Compound & Case & Theory & Result \\
\hline
PF* on Ru(0001) & - & rev-vdW-DF2 & net charge of the adsorbed species by Bader analysis -0.13 e; work-function difference between the surface with and without the adsorbate, one adsorbate per 1.02 nm² 0.16 eV; highest harmonic vibrational frequency of the adsorbate 798 cm-1 \\
atomic H adsorbed on Mo(321) precovered with 10.8 H per nm² & 1.67 nm² cell & rev-vdW-DF2 & net charge of the adsorbed species by Bader analysis -0.43 e; adsorbate-induced work function change 0.02 eV; highest harmonic vibrational frequency of the adsorbate 1304 cm-1 \\